| Formula | Symmetry | Case | Method | Remark | Result |
|---|---|---|---|---|---|
| NbZr2O6 | P-3m1 | +3.6% biaxial strain in the (0001) plane, other dimensions held | PBEsol | - | energy difference ΔE with respect to the unstrained lattice 44.41 meV atom⁻¹; average in-plane stress (tensile positive) 17.26 GPa |
| tetragonal hafnia | P42/nmc, tetragonal | ε_biax = +3% in the (110) plane | PBE | - | energy difference ΔE with respect to the unstrained lattice 21.29 meV atom⁻¹; average in-plane stress (tensile positive) 9.699 GPa |
| tetragonal Sn2GeSiO8 | I-4, tetragonal | +1.5% biaxial (100) strain at constant perpendicular cell length | rigid-ion Morse (force field) | - | energy difference ΔE with respect to the unstrained lattice 4.287 meV atom⁻¹; average in-plane stress (tensile positive) 4.267 GPa |
| trigonal HfZrTiN3 (hafnium zirconium titanium nitride) | P3m1, trigonal | +2.25% biaxial (0001) strain at constant perpendicular cell length | SevenNet-0 (machine-learned potential) | - | energy difference ΔE with respect to the unstrained lattice 20.17 meV atom⁻¹; average in-plane stress (tensile positive) 12.26 GPa |
| rhombohedral In2Ga2P3As | R3m, rhombohedral | ε_biax = -3% in the (0001) plane | PET-OMat-S+D3(BJ) (machine-learned potential) | - | energy difference ΔE with respect to the unstrained lattice 19.43 meV atom⁻¹; average in-plane stress (tensile positive) -4.499 GPa |
| wurtzite GaN | P63mc | +1% biaxial strain in the (0001) plane | PBEsol | - | energy difference ΔE with respect to the unstrained lattice 2.962 meV atom⁻¹; average in-plane stress (tensile positive) 4.197 GPa |
| tetragonal Rb-Au-In compound RbAu4In2 | I4/mcm, tetragonal | uniaxial ε_[001] = +1.6%, ε_⊥ = 0 | PBEsol | doubtful | energy difference ΔE with respect to the unstrained lattice 3.118 meV atom⁻¹ |
| monoclinic InGa2P3 (indium gallium phosphide) | Cm, monoclinic | +0.75% uniaxial deformation along [100] | PET-MAD-S 1.6 (machine-learned potential) | - | energy difference ΔE with respect to the unstrained lattice 0.393 meV atom⁻¹; uniaxial normal stress (compression negative) 0.800 GPa |
| orthorhombic W3MoSi8 (tungsten molybdenum silicide) | Cmmm, orthorhombic | ε_biax = +0.5% in the (100) plane | r2SCAN | - | energy difference ΔE with respect to the unstrained lattice 1.193 meV atom⁻¹; average in-plane stress (tensile positive) 2.920 GPa |
| orthorhombic tridymite (SiO2) | C2221 | +1% biaxial strain in the (001) plane | non-SCC DFTB (tight binding) | - | energy difference ΔE with respect to the unstrained lattice 0.649 meV atom⁻¹; average in-plane stress (tensile positive) 0.752 GPa |
| cubic NdRh3C (neodymium rhodium carbide) | Pm-3m, cubic | ε_biax = -0.75% in the (001) plane | PET-OMat-S (machine-learned potential) | - | energy difference ΔE with respect to the unstrained lattice 1.201 meV atom⁻¹; average in-plane stress (tensile positive) -1.713 GPa |
| monoclinic SnSi4Ge5 | Cm, monoclinic | -1% uniaxial deformation along [001] | GFN1-xTB (tight binding) | - | energy difference ΔE with respect to the unstrained lattice 0.834 meV atom⁻¹; uniaxial normal stress (compression negative) -1.117 GPa |